Calculated properties

| compound | space group | case | functional | remark | result |
|---|---|---|---|---|---|
| an O vacancy near the interface of amorphous Al2O3 on ZnO(11-20) | - | 3.9 Å into the ZnO from interface 2, at a site bonded to 4 Zn | TASK | one site in one model; shallow levels aren't counted | energetically favoured charge state with EF at the top of the ZnO valence band 2 e; stable charge state at the CBM of ZnO 0.00 e |
| Ti | No. 194 | freestanding 0.45 nm (10-11) film, 4-atomic-layer slab, Ti-terminated on both sides with an unrelaxed first interlayer spacing of 0.37 Å | RPBE on rescaled r²SCAN geometries | not checked against measurements | energy per atom relative to the bulk crystal at 0 K 0.778 eV atom⁻¹; effective surface energy γ_eff at 0 K (excess energy per nominal area) 1.57 J m⁻² |
| bare, unpassivated (110) GaAs | - | P atom (bonded to 3 H, and to Ga of the surface) of intact adsorbed PH3, surface coverage 0.74 nm⁻² | PBEsol ΔSCF on r²SCAN+rVV10 geometries | not checked against measurements | P 2p3/2 chemical shift referenced to the phosphorus atom bonded to 3 H in the free PH3 molecule -0.78 eV |
| a shorted capacitor of wurtzite Zn0.67Mg0.33O (0001) between Zr(0001) electrodes | - | 8 cation planes thick, ordered alloy with zigzag chains of the rarer cation, hcp Zr strained to fit the film, single domain | RPBE on r²SCAN+rVV10 geometries | the same calculation in r2SCAN+rVV10 missed its lab check; an interface reacted; carriers spilled into the film in r2SCAN+rVV10, so barriers and fields reflect a pinned band edge, not the interface; includes any change in the interface's bonding | ferroelectric modulation of the electron barrier height (polarisation away from minus towards the electrode) -0.83 eV |
| monoclinic ZrO2 | P21/c | Cl on O's site next to Y on Zr's site, charge +1, spin 1/2, on the O site with 3 Zr at a mean 2.09 Å, about C1 symmetry, nucleus: Zr with 6 O at 2.04 to 2.23 Å and 1 Cl at 2.57 Å, 4.92 Å from the atom with the most spin | r²SCAN on HSE06 geometries | this charge is never the stable one; the isotropic part is numerically unsure by about 3 MHz; the isotropic part lacks core polarization; in a test radical the isotropic part was over 25% off the all-electron value | isotropic component of the ⁹¹Zr hyperfine tensor -8.45 MHz |
| OH-terminated amorphous InGaZnO4 (6.9 OH nm⁻²) | - | band of the O-H stretch of OH bonded to Ga (one mode per cell) at the reacting site before the step O-H* + MoO2Cl2 → O-MoO2Cl* + HCl, supercell cross-section 1.2 nm² | rev-vdW-DF2 | one small patch, and a learned potential made the glass | average bond length for the stretching mode 0.973 angstrom |
| clean β2(2×4) reconstruction of GaAs(001) | - | neutral N atom on As's site, periodic surface cell, 2.55 nm² | HSE06-D3(BJ)//r²SCAN+rVV10 | r2SCAN+rVV10 missed its lab check | seventh-to-top-layer segregation energy, negative if favorable -0.02 eV; segregation energy from the seventh atomic layer to the third atomic layer (a fourfold site) (negative if favourable) -0.57 eV; segregation energy from the seventh atomic layer to the third atomic layer (a threefold site next to one anion) (negative if favourable) 0.24 eV; ΔE_seg(7→5), negative = favourable -0.29 eV |
| orthorhombic-phase Hf0.5Zr0.5O2 with TiN(111) top and bottom electrodes and 5.6 O atoms added per nm² | - | Hf atom (bonded to 6 O at 1.91 to 2.25 Å and 1 Cl at 2.42 Å; bonded to the added Cl; 3.0 Å into the orthorhombic Hf0.5Zr0.5O2 from the electrode's outer plane that the polarization points towards) at Cl on O's site (1.5 Å into the orthorhombic Hf0.5Zr0.5O2 from the electrode's outer plane that the polarization points towards) in a stack | PBEsol ΔSCF on r²SCAN geometries | atoms' shifts narrowly missed their lab check; one small model of the interface; the oxide has a head-to-head domain wall; without the defect, a final state screened by an electron from the metal, up to 1 eV under the poorly screened one; a final state screened by an electron from the metal, up to 1 eV under the poorly screened one; the frozen core made Hf's shifts 21% too large in test molecules | Hf 4f CLS vs. the same atom with the defect absent -0.11 eV; initial-state Hf 4f binding energy shift relative to the same atom in the defect-free structure 0.12 eV; ΔEB^final(Hf 4f), screening term only, vs. the same atom without the defect -0.23 eV |